short-circuited RuAl(110)/Hf0.5Zr0.5O2(001)/RuAl(110) capacitor with a ferroelectric Pca2_1 film, 8 cation planes thick, ordered alloy, CsCl-type RuAl strained to fit the film, abrupt single-domain model, polarization counted from cubic fluorite, with 1/2 O removed and 1/2 N added for each outermost cation at its top interface, polarized away from the top interface, at the interface that the polarization points toward by r2SCAN+rVV10 (remark: not checked against measurements; the film reconstructed here) => density of atomic contacts across the interface between film-side Zr and electrode-side Al 6.3 per nm², shortest contact distance between film Zr and electrode Al atoms 2.79 angstrom, average contact length d_avg from zirconium in the film to aluminum in the electrode 3.04 angstrom, density of atomic contacts across the interface between film-side Hf and electrode-side Al 6.3 per nm², shortest contact distance between film Hf and electrode Al atoms 2.82 angstrom, average contact length d_avg from hafnium in the film to aluminum in the electrode 3.18 angstrom